First-principles data

- RuIr (P4/mmm): DFT (PBEsol) bulk modulus 372 GPa
- HfNbC2 (P4/mmm): PET-OMat-S (machine-learned potential) bulk modulus 258 GPa
- trigonal SiGe (P-3m1, No. 164), +1% biaxial strain in the (0001) plane: DFT (PBEsol) bulk modulus 75 GPa
- cubic WSTe (F-43m, No. 216): DFT (PBEsol) bulk modulus 68 GPa
- D022 Al3Nb (I4/mmm, No. 139): DFT (PBEsol) bulk modulus 134 GPa
- cubic Pb3La (Pm-3m, No. 221): DFT (PBEsol) bulk modulus 55 GPa
- B1 AgBr: DFT (PBE) bulk modulus 41 GPa; vs measured: bulk modulus = 40.8 GPa (single crystal, 298 K, from single-crystal elastic constants)
- tetragonal CdZnS2 (P-4m2, No. 115): DFT (PBEsol) bulk modulus 70 GPa
- full-Heusler SnNi2Ti, at 8 GPa: DFT (PBEsol) bulk modulus 210 GPa
- Li2AgGe (F-43m): DFT (PBEsol) bulk modulus 60 GPa
- cubic NaCs3F4 (Pm-3m, No. 221): DFT (PBEsol) bulk modulus 28 GPa
- cubic Al4As3P (P-43m, No. 215): PET-OMat-S+D3(BJ) (machine-learned potential) bulk modulus 76 GPa
- KNa3F4 (Pm-3m): DFT (PBEsol) bulk modulus 43 GPa
- rhombohedral CdCS3 (R-3c, No. 167): DFT (PBE) bulk modulus 46 GPa
- orthorhombic Pd2Ta (Immm, No. 71): PET-OMAD-S (machine-learned potential) bulk modulus 216 GPa
- tetragonal Al2CuPt (P4/mmm, No. 123): DFT (PBEsol) bulk modulus 168 GPa
- trigonal ZnCdTe2 (P3m1, No. 156): DFT (PBEsol) bulk modulus 45 GPa
- tetragonal Al3AgPtRh (P4mm, No. 99): PET-OMat-S (machine-learned potential) bulk modulus 138 GPa
- tetragonal Zn2CdSSe2 (I-4m2, No. 119): DFT (PBEsol) bulk modulus 64 GPa
- 3C-SiC (F-43m), +1.5% biaxial strain in the (110) plane: DFT (PBEsol) bulk modulus 200 GPa; vs measured: unstrained SiC (β (cubic), F-43m): bulk modulus = 224 GPa
- L12 Au3Ag (Pm-3m, No. 221): DFT (PBEsol) bulk modulus 161 GPa
- half-Heusler LiCdN (F-43m): DFT (PBEsol) bulk modulus 98 GPa
- tetragonal AlCuTa2 (P4/mmm, No. 123): DFT (PBEsol) bulk modulus 179 GPa
- CsCl-type InRh: DFT (PBEsol) bulk modulus 176 GPa